DFT results

[r2SCAN+rVV10] K2GeAs2 (#72): elastic stiffness C11 = 40.6 GPa, elastic stiffness C12 = 15.7 GPa, elastic stiffness C13 = 9.9 GPa, elastic stiffness C22 = 47.9 GPa, elastic stiffness C23 = 5.3 GPa, elastic stiffness C33 = 71.3 GPa
[r2SCAN+U] KNaPuCl6 (#163): 3p-projected electron count per K site in the occupied bands = 6.0, occupied K 3p band center relative to the valence band maximum = -11.27 eV, 6d-projected electron count per Pu site in the occupied bands = 2.2, 5f-projected electron count per Pu site in the occupied bands = 4.8, occupied Pu 5f band center relative to the valence band maximum = -1.46 eV, 3p-projected electron count per Cl site in the occupied bands = 5.4
[r2SCAN meta-GGA] CaCm2H8 (#71): largest local spin moment inside an integration sphere = 6.28 μ_B
[r2SCAN+rVV10] K6Si2OS6 (#14): hole effective mass along b = 6.8 mₑ, hole effective mass mh* at 12° to the [10−1] axis = 7.3 mₑ, hole effective mass mh* at 10° to the [101] axis = 14 mₑ
[r2SCAN meta-GGA] orthorhombic LaInO3 (#62): r2SCAN gap without SOC = 3.50 eV
[r2SCAN meta-GGA] Ba2Pd6AuSb (C2/m): average volume of barium atoms by Bader partitioning = 26.8 Å3, average volume of palladium atoms by Bader partitioning = 21.7 Å3, average volume of gold atoms by Bader partitioning = 25.3 Å3, average volume of antimony atoms by Bader partitioning = 23.5 Å3
[r2SCAN+rVV10 shifted to the HSE06 gap] Cs2RaBr4 (#122): zero-frequency electronic refractive index = 1.77, high-frequency dielectric constant = 3.12, n(589 nm) = 1.80, long-wavelength refractive-index anisotropy = 0.008, Δn(589 nm) = 0.008, Abbe number = 36
[r2SCAN meta-GGA] YTiSb (#129): average volume of yttrium atoms by Bader partitioning = 17.9 Å3, average volume of titanium atoms by Bader partitioning = 15.7 Å3, average volume of antimony atoms by Bader partitioning = 36.7 Å3